Computed values

formula & space group & system & theory & remark & result & experiment \\
\hline
Zn₂SSe & I2₁2₁2₁ & - & MACE-MPA-0+D3(BJ) (machine-learned potential) & - & average volume per atom 21 Å³ per atom & - \\
TiCoCu2 & P4mm & at 4.5 GPa & PBEsol & - & unit-cell parameter a 3.013 Å; c-axis lattice parameter 5.206 Å; mass per unit volume 8.219 g/cm^3; mean NN distance 2.431 Å; minimum first-shell coordination distance d_min of Cu 2.434 Å; longest Cu–X distance (X = first-shell neighbor) 3.013 Å & - \\
Y₂ScInN₄ & Cm & +1% isotropic strain within the (001) plane & r2SCAN & - & average volume per atom 14 Å³ per atom & - \\
chalcopyrite MgSiSb₂ & - & - & PBE & - & mass per unit volume 3.963 g/cm^3; mean NN distance 2.672 Å; unit-cell parameter a 6.438 Å; c-axis lattice parameter 11.97 Å; minimum Mg–neighbor distance d_min 2.840 Å & - \\
InGa₂P₃ & Cmc2₁ & ε = +2% along [100], all other strain components zero & PET-OMAD-S (machine-learned potential) & - & total energy per atom referenced to zero strain 3.330 meV per atom; uniaxial tensile stress (negative in compression) 2.410 GPa & - \\
TiVSi4 & Amm2 & +3% uniaxial strain along [001], other dimensions held & PBEsol & - & DOS within ~0.2 eV of EF 0.552 states/eV per atom & - \\
Y₂GaSn₂Sb & Amm2 & - & PBE & - & E_f -0.6 eV per atom & - \\
CaZnO₂ & P3m1 & - & PBEsol & - & average volume per atom 12 Å³ per atom & - \\
rutile TiO₂ & - & +0.5% isotropic strain within the (001) plane & r2SCAN+D3(BJ) & - & static dielectric constant ε0 420 & unstrained TiO2 (rutile, P42/mnm): static permittivity = 173 (single crystal, along the principal crystal axis) \\
MnFe₂Ni₉ & P4/mmm & +0.75% isotropic strain within the (001) plane & MACE-MPA-0 (machine-learned potential) & - & total energy per atom referenced to zero strain 1.071 meV per atom; average of the two in-plane principal stresses (tension taken as positive) 1.988 GPa & - \\
ε-Ag₃Sn & - & -2.4% isotropic strain within the (001) plane & MACE-MPA-0 (machine-learned potential) & - & total energy per atom referenced to zero strain 5.659 meV per atom; average of the two in-plane principal stresses (tension taken as positive) -2.000 GPa & - \\
Ge₄S₂SeTe & Pm & - & rev-vdW-DF2 & - & minimum first-shell coordination distance d_min of S 2.420 Å; longest S–X distance (X = first-shell neighbor) 2.509 Å & - \\
GeSSe & C2/m & - & PET-MAD-S 1.6+D3(BJ) (machine-learned potential) & - & E_f -0.3 eV per atom & - \\
2H-SnS₂ & P-3m1 & applied [11-20]–[0001] shear of +0.75% & HSE06@PBE & doubtful: the k-points may have missed a band edge, or a crossing of bands & calculated VBM–CBM gap 2.1 eV & unstrained SnS2 (P-3m1): band gap = 2.17 eV \\
CaF₂ & Fm-3m & -1% isotropic strain within the (001) plane & GW (G0W0@PBE) & - & calculated VBM–CBM gap 10.6 eV & unstrained CaF2 (Fm-3m): band gap = 12.5 eV \\
hawleyite (CdS) & - & - & PBEsol & doubtful & ⟨ε∞⟩ 6.537; mean long-wavelength refractive index 2.557 & electronic permittivity = 5.27 (zincblende), refractive index = 2.5 (hawleyite, at 589 nm) \\